First-principles data

[DFT (PBEsol)] manganese tin sulfide Mn2SnS4 in Cmmm, P_S defect (5-fold site), 1/16 substitution: electronic density of states near the Fermi level (within about 0.4 eV) = 0.332 states/eV per atom, total magnetic moment per cell = 0.000 μ_B, largest atomic spin magnetic moment = 4.054 μ_B
[DFT (r2SCAN)] magnesium palladium antimonide Mg2Pd3Sb in P-3m1, (10-10) face, film thickness 7.8 Å: surface energy σ = 1.06 J/m^2
[hybrid DFT (HSE06)] Sc5Ge3 in Fmmm, Mo substituting for Sc (14-fold site), 1 in 20: electronic density of states near the Fermi level (within about 0.4 eV) = 0.591 states/eV per atom
[PET-OMat-S (machine-learned potential)] Mg6PtGa2 intermetallic in P-62m: K_0 = 54 GPa
[PBEsol+D3(BJ)] BaAg2GeS4 in I222, (1 0 0) face, film thickness 10.0 Å (remark: doubtful: a label or description may not fit the structure that was computed): valence band maximum below the vacuum level = 5.23 eV
[HISS+SOC] barium iridium germanide BaIrGe in P4/nmm, (1 0 0) face, film thickness 6.3 Å (remark: doubtful: it includes the strain energy of another functional's geometry): surface energy σ = 0.85 J/m^2
[hybrid DFT (HSE06)] ordered Sc0.5Ga0.5N in Cm, (0 1 0) face, film thickness 5.1 Å: mean nearest-neighbour distance = 1.918 angstrom, geometric slab thickness excluding atomic radii = 3.506 angstrom, minimum nearest-neighbour distance = 1.808 angstrom
[hybrid DFT (HSE06)] ScTeI, S substituting for Te in a sheet, 1 in 12: calculated largest eigenvalue gap in the neighborhood of the Fermi level = 1.688 eV, calculated electronic gap between occupied and empty levels = 1.688 eV
[hybrid DFT (HSE06)] Au5CuBi4 intermetallic, (110)-oriented slab, ~12 Å thick, outermost Bi replaced by As: E_vac − E_F = 4.71 eV
[DFT (PBEsol)] Co5Cu2 intermetallic in R-3m, (11-20) face, film thickness 3.7 Å: surface energy σ = 2.62 J/m^2
[DFT (r2SCAN)] ordered Hf0.5Ti0.5As0.5P0.5 in P-6m2, Na_Hf defect, 1/8 substitution: electronic density of states near the Fermi level (within about 0.4 eV) = 0.407 states/eV per atom
[DFT (PBEsol)] HfAu2Zn, (110) film, about 9 Å thick: electronic density of states near the Fermi level (within about 0.2 eV) = 0.581 states/eV per atom
[PBEsol+SOC] Y2Fe3Al in P63/mmc, (10-10) surface, 4.5 Å film (remark: doubtful: it includes the strain energy of another functional's geometry): surface energy σ = 1.33 J/m^2
[BLYP] tin lead cadmium sulfide SnPb2CdS4 in P4/mmm: electronic density of states near the Fermi level (within about 0.4 eV) = 0.153 states/eV per atom
[DFT (r2SCAN)] tetragonal MnV2O4 in I4_1/amd, In_Mn defect, 1/4 substitution (remark: not the ground state): unit-cell edge length a = 6.084 angstrom, lattice parameter c = 8.422 angstrom, mean dopant-site bond length (CN = 4) = 2.070 angstrom, change in average atomic volume = 1.917 %
[r2SCAN+rVV10] pyrochlore iridate Lu2Ir2O7, neutral V_O defect (next to 2 Ir), 44-site supercell: electronic density of states near the Fermi level (within about 0.4 eV) = 0.468 states/eV per atom